DFT results

Calculations on a ScCu2Ga contact on Si(111) with r2SCAN yield a specific interfacial energy of 0.07 J/m2. With r2SCAN+rVV10 with HSE06 band edges, we obtain for SrHg(110) [Pm-3m]/Sb2S3(100) [Pnma] (remark: this method failed a lab check: a barrier's change between two metals on one substrate) an electron barrier height of 0.53 eV and a hole barrier height of 1.25 eV. With r2SCAN+rVV10 with HSE06 band edges, we obtain for TaNi2(001) [I4/mmm]/BaTiO3(11-20) [R3m] (remark: this method failed a lab check: a barrier's change between two metals on one substrate) an electron barrier height of 0.31 eV and a hole barrier height of 3.36 eV. With r2SCAN, we obtain for W3Cu deposited on a-ZrO2 (remark: a learned potential made the glass) a Φm of the separated electrode of 4.241 eV and an unrelaxed work of separation of 2.563 J/m2.